| formula | symmetry | case | measured | method | remark | result |
|---|---|---|---|---|---|---|
| Fe₇Ga | I4/mmm | (112) facet | - | r2SCAN | - | surface energy 2.32 J/m2 |
| ScPS₄ (scandium thiophosphate) | I4̄ | - | - | r2SCAN+rVV10 | - | magnetic moment 0.00 μB/atom |
| Co₂Ga₃ | P3̄m1 | - | - | r2SCAN | the magnetic order is undecided | largest atomic moment 0.71 μB; magnetisation 0.23 T; size of the spin polarisation at Fermi level 43 %; lead of parallel spins over the best other order 1 meV per magnetic atom |
| YAl₃N₄ | P4̄3m | - | - | r2SCAN | - | bulk modulus 174 GPa |
| Ga₂Se₅ | C2 | - | - | r2SCAN | - | magnetic moment 0.00 μB/atom |
| Ti6PtSb | Pm-3 | (201) surface | - | r2SCAN | - | surface energy 2.07 J/m2 |
| NaBiSe₂ | R3̄m | - | - | r2SCAN+rVV10 | - | shear modulus 25 GPa; Young's modulus 63 GPa |
| TiMoN₂ | Pmmn | - | - | r2SCAN | - | mass that the first step takes up as O2 3.7 % |
| VRe2O9 | Cmc21 | - | - | r2SCAN+rVV10 | - | density 5.29 g/cm³; energy above competing phases 15 meV/atom; cohesive energy 5.81 eV/atom |
| Cu₂Al₆O₅(BO₃)₄ | Cm | - | - | r2SCAN | - | magnetic moment 0.00 μB/atom |
| SrTa₂N₄ | Cmcm | - | - | r2SCAN | - | magnetic moment 0.00 μB/atom |
| chalcopyrite cadmium tin arsenide | - | - | band gap 0.26 eV (chalcopyrite, 0 K) | HSE06 | - | calculated least direct gap 0.21 eV |
| Cu4GaSn | Cmcm | - | - | the RPA on formation and cohesion (on r2SCAN's orbitals) | - | cohesive energy by the RPA 3.27 eV per atom |
| Pd₆Te | R3̄m | - | - | r2SCAN | - | volume 15.9 Å³/atom |
| Pt₂HfSi | Pnma | - | - | r2SCAN | - | formation energy -1.09 eV/atom |
| ScAu₂Al | Fm3̄m | - | - | r2SCAN | - | density 11.01 g/cm³; energy above competing phases 30 meV/atom; cohesive energy 4.35 eV/atom; states at Fermi level 0.44 per eV per atom |
| Ra₃Bi₂O₆ | I4/mmm | - | - | HSE06, with r2SCAN's spin-orbit correction | - | calculated band gap in the cell 1.20 eV |
| Th2Fe17 | R-3m | - | - | r2SCAN | - | formation energy 0.01 eV/atom |
| CaNi₂SiP | I4mm | - | - | r2SCAN | - | volume 14.5 Å³/atom |
| Sr3IrN3 | P63/m | - | - | r2SCAN+DMFT at 600 K, paramagnetic | - | mass enhancement by DMFT 1.03; electronic heat capacity coefficient γ by DMFT, per formula unit 5.9 mJ/(mol K²); instantaneous local moment by DMFT 1.272 μB; lasting local moment by DMFT 0.05 μB; paramagnet's gap by DMFT 0.0 eV |
| Li₂CuSb | F4̄3m | (331) facet | - | r2SCAN+rVV10 | may be polar | surface energy 0.74 J/m2 |
| Cs2Li2SiO4 | P-1 | - | - | r2SCAN | - | volume 16.0 Å³/atom |
| Lu3AlO6 | R-3 | - | - | PBEsol | - | calculated band gap 4.27 eV |
| C (carbon) | Fd3̄m | (311) facet | C (diamond, Fd-3m): ionisation energy 6.02 eV (single crystal, photoelectric threshold, type IIb, photoemission) | r2SCAN+rVV10 | - | ionization potential 6.25 eV |